In3GaTe2Se2 (R3m, No. 160), under +1.5% shear between [1-100] and [11-20] by r²SCAN+D3(BJ) → ΔE vs. the undeformed cell 0.503 meV per atom, tangential stress 0.343 GPa
InAlN2 (I-42d), -1.5% uniaxial strain along [001] by PBEsol → ΔE vs. the undeformed cell 1.083 meV per atom, uniaxial stress (tension positive) -1.686 GPa
α-AgGaO2 (R-3m), +3% uniaxial strain along [1-100], other dimensions held by r2SCAN → ΔE vs. the undeformed cell 7.946 meV per atom, uniaxial stress (tension positive) 7.059 GPa
CsZnTlF4 (I4mm, No. 107), +1% [001] uniaxial strain by SevenNet-0 (machine-learned potential) → ΔE vs. the undeformed cell 0.144 meV per atom, uniaxial stress (tension positive) 0.240 GPa
InAl5As3Sb3 (P3m1, No. 156), (11-20) plane strained biaxially by -1.5%, remaining dimensions unchanged by LDA → ΔE vs. the undeformed cell 5.655 meV per atom, avg. in-plane stress (+ = tension) -2.381 GPa
alpha-CuInSe2, (110) plane strained biaxially by +2.4%, remaining dimensions unchanged by r2SCAN → ΔE vs. the undeformed cell 11.79 meV per atom, avg. in-plane stress (+ = tension) 3.041 GPa
CaMnSi2O6 (R-3, No. 148), -3% strain along [11-20], no Poisson relaxation by SevenNet-l3i5 (machine-learned potential) → ΔE vs. the undeformed cell 6.395 meV per atom, uniaxial stress (tension positive) -5.224 GPa
Rb2PdF3Cl (Amm2, No. 38), under +2.25% shear between [001] and [010] by r2SCAN → ΔE vs. the undeformed cell 0.473 meV per atom, tangential stress 0.300 GPa
LaNb2Ru3 (P4/mmm, No. 123), (100) in-plane biaxial strain of +0.8% by SevenNet-0 (machine-learned potential) → ΔE vs. the undeformed cell 0.957 meV per atom, avg. in-plane stress (+ = tension) 1.070 GPa
GaAlB2Sb4 (Pmm2, No. 25), (001) plane strained biaxially by +3%, remaining dimensions unchanged by r2SCAN → ΔE vs. the undeformed cell 20.19 meV per atom, avg. in-plane stress (+ = tension) 4.303 GPa
Cs2SeCl4Br2 (I4/mmm, No. 139), (001) in-plane biaxial strain of +3% by PET-OMat-S (machine-learned potential) → ΔE vs. the undeformed cell 2.731 meV per atom, avg. in-plane stress (+ = tension) 0.382 GPa
ZnSnSb2 (I-42d), -3% uniaxial strain along [110], other dimensions held by PBEsol → ΔE vs. the undeformed cell 7.603 meV per atom, uniaxial stress (tension positive) -2.728 GPa
Tl2Pb2S3 (C2/m), +1% biaxial strain in the (001) plane by r²SCAN+rVV10+SOC → ΔE vs. the undeformed cell 1.111 meV per atom, avg. in-plane stress (+ = tension) 0.667 GPa
TeO3 (R-3c), +3% uniaxial strain along [0001], other dimensions held by PET-OMAD-S (machine-learned potential) → ΔE vs. the undeformed cell 7.459 meV per atom, uniaxial stress (tension positive) 6.384 GPa
Ba3Sb2O8 (R-3m, No. 166), (0001) in-plane biaxial strain of +1.2% by PET-OMat-S (machine-learned potential) → ΔE vs. the undeformed cell 1.457 meV per atom, avg. in-plane stress (+ = tension) 1.038 GPa
SrGa4O7 (C2/c, No. 15), -0.8% [001] uniaxial strain by PBEsol → ΔE vs. the undeformed cell 0.388 meV per atom, uniaxial stress (tension positive) -1.089 GPa
K2Ca2BiAs (P4mm, No. 99), (001) plane strained biaxially by +1.5%, remaining dimensions unchanged by SevenNet-0 (machine-learned potential) → ΔE vs. the undeformed cell 2.141 meV per atom, avg. in-plane stress (+ = tension) 0.598 GPa
LuIr (P63/mmc), +2.4% uniaxial strain along [0001] by MACE-MPA-0 (machine-learned potential) (remark: doubtful: it relaxed to a cell whose proportions differ from the given one's by over 8%) → ΔE vs. the undeformed cell 4.229 meV per atom, uniaxial stress (tension positive) 2.628 GPa
Ba3Hf2O7 (I4/mmm, No. 139), (100) in-plane biaxial strain of +1.5% by r²SCAN+D3(BJ)-ATM → ΔE vs. the undeformed cell 6.256 meV per atom, avg. in-plane stress (+ = tension) 4.100 GPa
BaSnF6 (R-3m, No. 166), +2% strain along [11-20], no Poisson relaxation by PBEsol+D3 → ΔE vs. the undeformed cell 1.592 meV per atom, uniaxial stress (tension positive) 1.556 GPa
Pd2PtSn (P4/mmm, No. 123), (001) in-plane biaxial strain of -3% by MACE-MPA-0 (machine-learned potential) → ΔE vs. the undeformed cell 20.39 meV per atom, avg. in-plane stress (+ = tension) -6.866 GPa
Ga4P2AsSb (P3m1, No. 156), +1% [1-100] uniaxial strain by PBEsol → ΔE vs. the undeformed cell 0.492 meV per atom, uniaxial stress (tension positive) 0.889 GPa
W2SnS3Se3 (Cm, No. 8), (001) in-plane biaxial strain of +1.6% by PET-OMat-S+D3(BJ) (machine-learned potential) → ΔE vs. the undeformed cell 4.465 meV per atom, avg. in-plane stress (+ = tension) 2.120 GPa
Heusler TiFe2Sn, under +5.4% shear between [001] and [110] by r2SCAN → ΔE vs. the undeformed cell 15.94 meV per atom, tangential stress 7.040 GPa